DFT results

[transition-state theory on HSE06-D3(BJ)//r²SCAN+rVV10 with a CCSD(T) cluster correction] otherwise hydrogen-terminated Si(001) 2x1 surface with rebonded SB-type steps, reaction Si3H8(g) → SiH(SiH3)2* + H* (dissociative adsorption) at the two atoms of the upper terrace's last dimer (bare Si and bare Si), cell cross-section 4.73 nm² parallel to the surface (remark: r2SCAN+rVV10 missed its lab check on barriers): log₁₀ of the rate of crossing the barrier from the gas, per free site, in s⁻¹, at p = 1 Torr and T = 400 °C = 0.9, log₁₀ of the rate of crossing the barrier from the gas, per free site, in s⁻¹, at p = 1 Torr and T = 600 °C = 0.9, log₁₀ of the rate of crossing the barrier from the gas, per free site, in s⁻¹, at p = 1 Torr and T = 800 °C = 0.9, log₁₀ of the rate of crossing the barrier from the gas, per free site, in s⁻¹, at p = 1 Torr and T = 1000 °C = 1.0, base-10 logarithm of the rate constant (s⁻¹) at 400 °C, with the adsorbed state as the initial state = 9.6, base-10 logarithm of the rate constant (s⁻¹) at 600 °C, with the adsorbed state as the initial state = 10.2
[transition-state theory on HSE06-D3(BJ)//r²SCAN+rVV10] slab of Ge(110) whose top-layer atoms are each capped with one H, etch step (*Ge)(*GeH)2GeH + NH3(g) → (*Ge)(*GeH)GeH(NH2) + *GeH2 (NH3 breaking the Ge-Ge chain bond), computational cell spanning 1.36 nm² in the surface plane (remark: r2SCAN+rVV10 missed its lab check on barriers): base-10 logarithm of the reaction rate in s⁻¹ per unoccupied site, starting from the gaseous reactant at 1 Torr and 25 °C = -26.8, base-10 logarithm of the reaction rate in s⁻¹ per unoccupied site, starting from the gaseous reactant at 1 Torr and 250 °C = -14.3, base-10 logarithm of the reaction rate in s⁻¹ per unoccupied site, starting from the gaseous reactant at 1 Torr and 600 °C = -7.5, log10 of the forward rate constant (s⁻¹) at 25 °C, starting from the adsorbed reactant = -20.4
[transition-state theory on HSE06-D3(BJ)//r²SCAN+rVV10] amorphous SiO2 surface with an OH density of 4.1 nm⁻², reaction O-SiHMe2* + H2O → O-SiMe2(OH)* + H2 (co-reactant's ligand exchange; following O-H* + SiH2Me2 → O-SiHMe2* + H2; the grafted Si is bonded to one O of the surface), cell cross-section 1.45 nm² parallel to the surface (remark: r2SCAN+rVV10 missed its lab check on barriers; one patch of a glass that a learned potential made): log₁₀ of the rate of crossing the barrier from the gas, per free site, in s⁻¹, at p = 1 Torr and T = 100 °C = -10.7, log₁₀ of the rate of crossing the barrier from the gas, per free site, in s⁻¹, at p = 1 Torr and T = 200 °C = -8.4, log₁₀ of the rate of crossing the barrier from the gas, per free site, in s⁻¹, at p = 1 Torr and T = 300 °C = -6.8, log₁₀ of the rate of crossing the barrier from the gas, per free site, in s⁻¹, at p = 1 Torr and T = 400 °C = -5.7, base-10 logarithm of the rate constant (s⁻¹) at 100 °C, with the adsorbed state as the initial state = -6.3, base-10 logarithm of the rate constant (s⁻¹) at 200 °C, with the adsorbed state as the initial state = -2.8
[transition-state theory on HSE06-D3(BJ)//r²SCAN+rVV10] 2×1 reconstruction of the clean Si(001) surface, reaction SiH2Cl2(g) → SiHCl2* + H* (dissociative adsorption; SiHCl2 goes to the C atom and H to the Si atom) at the two atoms of one dimer (bare Si and bare C), cell cross-section 2.36 nm² parallel to the surface (remark: r2SCAN+rVV10 missed its lab check on barriers): log₁₀ of the rate of crossing the barrier from the gas, per free site, in s⁻¹, at p = 1 Torr and T = 400 °C = 4.4, log₁₀ of the rate of crossing the barrier from the gas, per free site, in s⁻¹, at p = 1 Torr and T = 600 °C = 3.8, log₁₀ of the rate of crossing the barrier from the gas, per free site, in s⁻¹, at p = 1 Torr and T = 800 °C = 3.4, log₁₀ of the rate of crossing the barrier from the gas, per free site, in s⁻¹, at p = 1 Torr and T = 1000 °C = 3.1, base-10 logarithm of the rate constant (s⁻¹) at 400 °C, with the adsorbed state as the initial state = 10.3, base-10 logarithm of the rate constant (s⁻¹) at 600 °C, with the adsorbed state as the initial state = 10.6
[transition-state theory on ωB97M-V//r²SCAN+rVV10] fully strained Si0.5Ge0.5(001)-(2×1) on the Si lattice, H-covered, in-plane strain −2.0%, reaction SiCl2(g) + H* → SiHCl2* (insertion in a surface bond) at a surface Si atom, cell cross-section 2.36 nm² parallel to the surface (remark: not checked against measurements; one random arrangement of the alloy): log₁₀ of the rate of crossing the barrier from the gas, per free site, in s⁻¹, at p = 1 Torr and T = 400 °C = -1.3, log₁₀ of the rate of crossing the barrier from the gas, per free site, in s⁻¹, at p = 1 Torr and T = 600 °C = -0.7, log₁₀ of the rate of crossing the barrier from the gas, per free site, in s⁻¹, at p = 1 Torr and T = 800 °C = -0.2, log₁₀ of the rate of crossing the barrier from the gas, per free site, in s⁻¹, at p = 1 Torr and T = 1000 °C = 0.1, base-10 logarithm of the rate constant (s⁻¹) at 400 °C, with the adsorbed state as the initial state = 5.9, base-10 logarithm of the rate constant (s⁻¹) at 600 °C, with the adsorbed state as the initial state = 7.3
[transition-state theory on HSE06-D3(BJ)//r²SCAN+rVV10] β-Si3N4(0001) with a NH2 coverage of 6.0 nm⁻² and a NH coverage of 6.0 nm⁻², etch step (*N)2(*NH)SiF + H2O(g) → (*N)(*NH)SiF(OH) + *NH (H2O breaking the Si-N back bond (to *N)), simulation cell with a 1.50 nm² cross-section parallel to the surface (remark: r2SCAN+rVV10 missed its lab check on barriers; a lower path may exist): log10 of the rate per vacant site in s⁻¹ for barrier crossing from the gas phase, 1 Torr and 25 °C = -34.4, log10 of the rate per vacant site in s⁻¹ for barrier crossing from the gas phase, 1 Torr and 250 °C = -19.0, log10 of the rate per vacant site in s⁻¹ for barrier crossing from the gas phase, 1 Torr and 600 °C = -10.6, base-10 logarithm of the forward rate constant in s⁻¹ at 25 °C, with the adsorbed state as the initial state = -30.8, base-10 logarithm of the forward rate constant in s⁻¹ at 250 °C, with the adsorbed state as the initial state = -12.9, base-10 logarithm of the forward rate constant in s⁻¹ at 600 °C, with the adsorbed state as the initial state = -3.4